Computed values

Mg1 Ni1 O2 (No. 123) was studied in HSE12s, where its largest spin moment on one atom equals 1.807 μB.

Within PBEsol, Cd1 P3 Sb1 Sn2 Zn1 (No. 1) is found to have an energy of formation of -0.08 eV/atom.

Within PBEsol, Fe1 Ni1 Pt1 (No. 107) is found to have a density of 13.80 g/cm³, a mean distance to the nearest neighbour of 2.521 Å, a lattice constant a of 2.648 Å, a lattice constant c of 10.63 Å and a mean distance from the Pt site to its 12 nearest neighbours of 2.639 Å.

C1 Ge1 Si2 (No. 156) was studied in PET-OMat-S (machine-learned potential), where its volume equals 15.3 Å³/atom.